{"compound": "Pr4Sb3Se", "space_group": "P2/c", "method": "r²SCAN", "shear modulus [GPa]": 38, "Young's modulus [GPa]": 94}
{"compound": "NbTaCu6Te8(001) surface", "space_group": "No. 115", "method": "the study of adsorption in HSE06 (starting from r²SCAN+rVV10's structures)", "remark": "on one of two sides that nearly tie", "adsorption energy of O by HSE06 [eV]": 1.53, "adsorption energy of S by HSE06 [eV]": 0.59, "adsorption energy of O less that of S by HSE06 [eV]": 0.94}
{"compound": "Ca2GeO4", "space_group": "I41/acd", "system": "neutral O vacancy", "method": "r²SCAN", "change of the net moment by a vacancy [μB]": 0.00}
{"compound": "trivanadium pentoxide", "space_group": "No. 13", "method": "r²SCANh", "theoretical least direct gap [eV]": 1.34, "density [g/cm³]": 4.74, "energy above competing phases [meV/atom]": -15, "measured": "optical gap = 0.62 eV (monoclinic, low-temperature, below the 430 K transition, optical data), density = 4.73 g/cm³"}
{"compound": "La(CN2)F", "space_group": "Cmcm", "method": "r²SCAN", "shear modulus [GPa]": 41, "Young's modulus [GPa]": 110}
{"compound": "V12PtCa3O32", "space_group": "No. 1", "method": "HSE06", "density [g/cm³]": 3.78, "energy above competing phases [meV/atom]": 47}
{"compound": "BaHgPb", "space_group": "C2/m", "method": "r²SCAN+rVV10", "formation energy [eV/atom]": -0.65}
{"compound": "GaZn2Ti3", "space_group": "No. 65", "method": "PBEsol", "volume [Å³/atom]": 14.9}
{"compound": "AuBaO2(021) surface", "space_group": "No. 12", "method": "r²SCAN", "surface energy [J/m2]": 0.63}
{"compound": "LaSb2", "space_group": "Cmce", "method": "r²SCAN+rVV10", "mean energy of a set of vacancies [eV]": 1.54}
{"compound": "La2Si", "space_group": "I4/mmm", "system": "(110) surface", "method": "r²SCAN", "surface energy [J/m2]": 0.81}
{"compound": "Cd7Mg8PbO16", "space_group": "No. 2", "method": "DD-RSH-CAM with spin-orbit coupling", "theoretical band gap [eV]": 3.07}
{"compound": "WRh7Mn6La2O24", "space_group": "No. 2", "method": "HSE06", "theoretical band gap [eV]": 0.87}
{"compound": "KAsClF3", "space_group": "No. 61", "method": "r²SCAN", "formation energy [eV/atom]": -2.28}
{"compound": "SbS2", "space_group": "C2/m", "method": "an optimally tuned hybrid (PBE-based, with a spin-orbit correction)", "theoretical excess of the least direct gap over the band gap, by the optimally tuned hybrid [eV]": 0.29}
{"compound": "IrCo", "space_group": "No. 141", "method": "r²SCAN", "formation energy [eV/atom]": 0.06}